DFT results

| Crystal | Symmetry | System | Method | Remark | Result |
|---|---|---|---|---|---|
| AuOSc4Sn | Cmcm | - | r2SCAN meta-GGA | - | principal component of the electric field gradient at the gold site 22.2 ×10²¹ V/m²; electric field gradient asymmetry η at the gold nucleus 0.19; magnitude of the Au quadrupole coupling constant 294 MHz; frequency of the uppermost Au NQR line 148 MHz |
| YRh5 on 6H-SiC(000-1) | - | - | r2SCAN meta-GGA | - | interface energy E_int -0.55 J/m² |
| CoOs(NH3)6(SCN)6 | P-1 | 189Os Mössbauer resonance | r2SCAN+rVV10 | - | Os quadrupole interaction eQV_zz -15.03 mm/s; principal component of the electric field gradient at the osmium site -21.1 ×10²¹ V/m²; electric field gradient asymmetry η at the osmium nucleus 0.64 |
| HfS2 | P63/mmc | - | r2SCAN+SOC | The undoped crystal's own electrons and holes change the coefficient by 10 μV/K or more up to 10¹⁸ per cm³ at 900 K, and the second set's often at heavier doping and lower temperature too. Those values hang on the gap, and on giving electrons and holes the same relaxation time. r2SCAN usually makes a gap too narrow. HSE06 gives these bands a gap of 1.82 eV | a-axis electrical conductivity per relaxation time σ/τ of the undoped material at 600 K 4e-05 ×10¹⁸ per Ω m s; conductivity-to-relaxation-time ratio (undoped, c direction, 600 K) 3.8e-05 ×10¹⁸ per Ω m s |
| F7Rb3U | Cm | - | r2SCAN+U | - | RMS atomic displacement (F, a axis, 298 K) 0.159 Å; F rms displacement from equilibrium along b, ⟨u_b²⟩^(1/2), at 298 K 0.176 Å; √⟨u_c²⟩ of F at 298 K 0.171 Å |
| celestine (strontium sulfate) | - | substitutional Ba impurity at the Sr site (Ba_Sr), in the growth that favours it most | r2SCAN with HSE06 band edges | - | defect formation enthalpy with the Fermi energy at midgap 0.13 eV |
| VFeRhIr | I-4m2 | - | r2SCAN meta-GGA | - | principal component of the electric field gradient at the iridium site 11.9 ×10²¹ V/m²; electric field gradient asymmetry η at the iridium nucleus 0.00; magnitude of the Ir quadrupole coupling constant 235 MHz; frequency of the uppermost Ir NQR line 118 MHz |
| VZr | P4/nmm | - | r2SCAN meta-GGA | The state that began with all its spins parallel has lost its moments, and lies 73 meV per spin above this order in r2SCAN, which is far less than parallel spins do in the model. So its spins don't follow the model, and none of these values can be relied on | Néel transition temperature 468 K; mean-field ordering temperature 975 K; Curie–Weiss temperature -1500 K; magnon bandwidth 229 meV; maximum spin-wave velocity 48 km s⁻¹ |
| Mg2InN | P63/mmc | - | r2SCAN meta-GGA | - | visible light transmission (VLT) through a 10 nm film 41 % |
| GaIn2Ir2 | Ibam | 193Ir Mössbauer resonance | r2SCAN meta-GGA | - | Ir quadrupole splitting 0.89 mm/s; principal component of the electric field gradient at the iridium site 5.49 ×10²¹ V/m²; electric field gradient asymmetry η at the iridium nucleus 0.53 |
| In2Se5 | Cc | - | HSE06+SOC | - | intrinsic charge-carrier density (ni, 900 K) 7.8e+14 cm^-3 |
| IrO2(110) (P42/mnm)/SiO2(001) (P41212) | - | - | r2SCAN+rVV10 | this method failed a lab check: work of separation | separation work 1.31 J/m² |